Calculated properties

When a C atom (bonded to 2 H and C, and to Ir of the surface) of intact adsorbed AlEt3 on clean Ir(111) surface (adsorption density 0.98 nm⁻²) is calculated with PBEsol ΔSCF on r²SCAN+rVV10 geometries (remark: not checked against measurements; partly dissociated, with a bond stretched by over 18%), the core-level C 1s binding-energy shift (relative to C bonded to 2 H, C and Al in gaseous AlEt3, after adding the adsorbate-free surface's work function) is 0.19 eV.
When the reaction Hf(NMe2)4 → HfC8H24N4(H)* (in which the surface's O-H bond parts, with what it took from the surface in brackets; Hf(NMe2)4 = tetrakis(dimethylamido)hafnium) at a full inhibitor layer of 1,3-dimethylimidazol-2-ylidene (bound by IMe + H* → C5H9N2*; 0.8 per nm²) on a-HfO2 with a surface OH coverage of 6.7 per nm² (A = 1.19 nm² per cell) is calculated with ωB97M-V//r²SCAN+rVV10 (remark: not checked against measurements; one patch of a glass that a learned potential made), the transition-state energy (relative to the separated reactants) is -1.27 eV and the shift of the transition-state energy by the inhibitor (inhibited less uninhibited surface, each at its best site) is 1.37 eV.
When aqueous [Pt(OH)4(H2O)2] (octahedral, singlet) is calculated with ωB97M-V/SMD//B3LYP-D4 with no outer waters, the intrinsic atomic orbital charge on Pt is 1.73 e, the mean intrinsic atomic orbital charge per water ligand is 0.20 e, the mean intrinsic atomic orbital charge per hydroxide ligand is -0.53 e and the intrinsic atomic orbital charge on the most positive H is 0.446 e.
When the gas-phase silylation ScCp3 + SiH4 → Sc(SiH3)Cp2 + CpH is calculated with ωB97X-D3(BJ), the Sc-C distance (reacting bond in the first reactant) is 2.51 Å, the Sc-C Mayer bond order (reacting bond in the first reactant) is 1.66, the Hirshfeld charge on the Sc in the first reactant is 0.43 e, the H-Si distance (reacting bond in the second reactant) is 1.48 Å and the H-Si Mayer bond order (reacting bond in the second reactant) is 0.96.
When Pd_{i} in bixbyite indium oxide [Ia-3] is calculated with DD-RSH-CAM (remark: a lower state may be missing; less sure for a partly filled d or f shell; the host's gap may be too wide; this method missed its lab check), the transition level above valence band (+2/+1) is 2.62 eV, the transition level below conduction band (+2/+1) is 1.06 eV, the transition level above valence band (+1/0) is 3.58 eV and the transition level below conduction band (+1/0) is 0.10 eV.
When gaseous MoCl4(NCMe)⁻ (quartet, anion of: (acetonitrile)tetrachloromolybdenum) is calculated with ωB97X-D3(BJ), the highest Hirshfeld spin population on one Cl atom is 0.13 and the Hirshfeld spin population on the acetonitrile ligand is 0.10.
We ran HSE06 on C_{O} in B1 magnesium oxide (S = 1/2 center, net charge -1, point symmetry ~D3d) and found that its net spin on all the C atoms is 0.70 electrons, its net spin on all the Mg atoms is 0.17 electrons and its net spin on all the O atoms is 0.13 electrons.
When an O atom (bonded to 2 In, 1 Ga and 1 Zn; 2.93 Å from the defect) at an O vacancy (charge 0; the missing O was bonded to 3 In and 1 Ga; nearest metals In at 1.5 Å, In at 2.1 Å, Ga at 2.5 Å, In at 2.8 Å and Ga at 3.5 Å) in am-InGaZnO4 is calculated with LAK on r²SCAN geometries (remark: such values missed their lab check; a learned potential made the glass), the quadrupole coupling C_Q of ¹⁷O is 4.18 MHz.
When the gas-phase reaction WO2I2 → WO2I + I is calculated with ωB97M(2)//PBE0-D3(BJ) (remark: not checked against measurements), the reaction enthalpy at 298 K is 318.8 kJ/mol.
We ran transition-state theory on r²SCAN+rVV10 on the reaction Si-H* + SiH3Cl → Si-Cl* + SiH4 on Si(100)-(2×1) with H-Si-Si-H surface dimers (one H per dimer atom) (surface cell area 1.18 nm², p = 10 Pa) (remark: this method missed its lab check on sticking probabilities) and found that its log10 of the net rate per site in s⁻¹, ignoring competing reactions (150 °C) is -16.4, its log10 of the net rate per site in s⁻¹, ignoring competing reactions (250 °C) is -12.9, its log10 of the net rate per site in s⁻¹, ignoring competing reactions (350 °C) is -10.6 and its log10 of the net rate per site in s⁻¹, ignoring competing reactions (450 °C) is -8.8.
We ran r²SCAN+rVV10 on the etch step *Ni + *F → NiF(g) (the Ni is an adatom, and takes F from the terrace) on NiAl(110) with 1.1 F per nm² on the terrace (surface area of 0.92 nm² per cell) (remark: not checked against measurements; another form of the site takes a further ligand with no barrier; the open-shell product is less sure) and found that its overall barrier (largest rise from any state to a later one, desorption included) is 3.90 eV.
When the reaction Hf(NEtMe)4 → Hf(NEtMe)3* + NEtMe* (Hf(NEtMe)4 = tetrakis(ethylmethylamido)hafnium) at a full inhibitor layer of ethanol (bound by EtOH → C2H5O* + ½ H2; 6.7 per nm²) on clean W(110) surface (surface cell area 1.48 nm², p = 10 Pa) is calculated with transition-state theory on rev-vdW-DF2//r²SCAN+rVV10 (remark: not checked against measurements; from a constrained structure, not a true saddle; the inhibitors move aside, over an unknown barrier; with estimated vibrations), the log10 of the rate constant of the reaction from the adsorbed state in s⁻¹ (250 °C) is -46.1.
We ran HSE06 (relaxed in HSE06) on missing oxygen atom in amorphous In-Ga oxide with an In-to-Ga atomic ratio of 1:5 (sample-averaged) (remark: a learned potential made the glass; not checked against measurements) and found that its long-range migration barrier from the deepest site (charge +2) is 1.57 eV.
When the band of the Mo-N stretch of NH2 bonded to Mo (mixed with the wag of NH2 bonded to Mo; one mode per cell) at the reacting site after the step O-MoCl4* + NH3 → O-MoCl3(NH2)* + HCl (earlier: MoCl5 binds at O-H and loses Cl as HCl) on (101)-oriented alpha-cristobalite SiO2 with 4.9 Q3 Si-OH surface sites per nm² (in-plane cell area of 1.6 nm²) is calculated with rev-vdW-DF2 (remark: the product may have lower forms), the mean length of the stretching bonds is 1.927 Å.
We ran PBEsol on Mo self-diffusion along the Σ9 (221)[1-10] symmetric tilt grain boundary in bcc Mo (remark: the same calculation in r2SCAN missed its lab check) and found that its migration barrier of the Mo vacancy (along [1-10]) is 0.06 eV, its migration barrier of the Mo vacancy (along [11-4]) is 1.56 eV, its migration barrier of the Mo self-interstitial (along [1-10]) is 0.72 eV and its migration barrier of the Mo self-interstitial (along [11-4]) is 1.54 eV.
We ran r2SCAN on the O_{i}–O_{i} complex in beta-silicon nitride (charge 0, on the N site with 3 Si at 1.73 to 1.74 Å, atom: O with 2 Si at 1.61 to 1.71 Å, part of the defect) and found that its Bader charge of O (ground state) is -1.57 e.